formula, symmetry, case, method, remark, lowest optical-branch frequency at the BZ center (negative for an imaginary mode) [cm⁻¹]
Ce2CuRuSi2, P-4m2, -, MACE-MPA-0 (machine-learned potential), -, 65.16
YNbO4, P-4m2, -, PET-OMat-S (machine-learned potential), -, -183.5
HfPdAuAl, F-43m, -, HSE, -, 72.71
CdCoAl4O8, F-43m, -, PET-OMat-S (machine-learned potential), -, 154.0
ordered MoS0.5Se1.5, P3m1, -, GFN1-xTB (tight binding), doubtful: it relaxed to a cell whose proportions differ from the given one's by over 8%, 16.83
ZrTiC2, P-3m1, -, PET-OMat-S (machine-learned potential), -, 105.7
Mg2Sc2Mn, I4/mmm, -, PET-OMat-S (machine-learned potential), -, 118.0
Ti2W2Cu3, P3m1, -, PET-MAD-S 1.6 (machine-learned potential), -, 105.9
MgMoO4, C2/c, -, r²SCAN+rVV10, -, 111.7
ordered Mg0.25Zn0.25Hg0.5Te, I-42m, -, optB88-vdW, -, 27.69
KCd2Mg2As3, R-3m, -, MACE-MPA-0 (machine-learned potential), -, 48.56
Ru5Ni, Cmmm, -, SevenNet-0 (machine-learned potential), -, -64.77
Mg2TlAl2, P2/m, -, GGA-PBEsol, -, 45.65
TaCo2Cu, Fm-3m, -, GGA-PBEsol, -, 187.4
Al2GaPAs2, Imm2, +6.75% shear deformation between [100] and [001], GGA-PBEsol, -, 89.61
Zn3SiO2F6, P-3m1, -, SevenNet-l3i5+D3(BJ) (machine-learned potential), -, -47.01
Nb6MnIn, Pm-3, -, PET-OMat-S (machine-learned potential), -, 74.91
Cu2ZnHfS4, Pmn2_1, -, PET-OMat-S+D3(BJ) (machine-learned potential), -, 42.37
CrTi3C2N2, P3m1, -, MACE-MPA-0 (machine-learned potential), -, 90.92
ScNi2Cd, Fm-3m, -, GGA-PBEsol, -, 134.3
Ca2CoZnO2S2, P3m1, -, CHGNet 0.3.0 (machine-learned potential), -, 52.24
Fe4CoPd3B4, Amm2, -, PET-OMat-S (machine-learned potential), -, 66.83
Ti3NbRu3Co, P4mm, -, GGA-PBEsol, -, 78.95
C7H8P4Te, P2_1, -, rVV10, -, 23.16
Cs3RhH6, Fm-3m, -, PET-MAD-S 1.6 (machine-learned potential), -, 69.42
LiCu3ZrTe4, P-43m, -, PET-OMat-S (machine-learned potential), -, 55.01
K2NaFeBr6, Fm-3m, -, GGA-PBEsol, not the ground state, -40.74
C20H8S2, P2_1/c, under 1.5 GPa pressure, rVV10, -, 46.76
Hg5ZnS4Te2, P3m1, -, Stillinger-Weber (force field), -, 22.72
Cs2AgAuSe2, P-6m2, -, PET-MAD-S 1.6 (machine-learned potential), -, 34.72
La4As2SbBi, P2/m, -, PET-OMAD-S (machine-learned potential), -, 36.82
C14H16N2O6, P-1, -, r²SCAN+D3(BJ), -, 53.12